Computed values

## LaAl4ScO9 (Cm)
HSE06 hybrid DFT results
computed VBM–CBM gap: 3.54 eV

## Zr2S2TeSe (Pmc21)
HSE06+D3(BJ) results
computed VBM–CBM gap: 0.29 eV

## HfZr2N (Cmc21), -4.5% biaxial strain in the (010) plane
PET-OMat-S (machine-learned potential) results
strain energy: 54.45 meV per atom
average in-plane normal stress (+ tensile, − compressive): -11.95 GPa

## Y4SiPTeSe (Imma), C2/m order with 100% unlike pairs
DFT (PBEsol) results
mean atomic volume: 24.5 Å³/atom